We ran r²SCAN+rVV10 on monoclinic Hg2 O3 Zn1 [Pc] and found that its calculated least direct gap is 1.24 eV.

We ran DFT-r2SCAN on TiNb3PS5 [P21] and found that its volume is 18.0 Å³ per atom.

When triclinic Ba2 Ge1 O6 Sn1 [P1̄] is calculated with the learned potential PET-MAD, at its own relaxed structure and not DFT's, the volume in a learned potential, at its own relaxed structure is 16.36 Å³ per atom, the formation energy in a learned potential, at its own relaxed structures is -2.457 eV per atom and the energy above rivals in a learned potential, at its own relaxed structures is 40 meV per atom.

We ran DFT-r2SCAN on Sc2NbO5 [P1] and found that its magnetic moment is 0.00 μB per atom.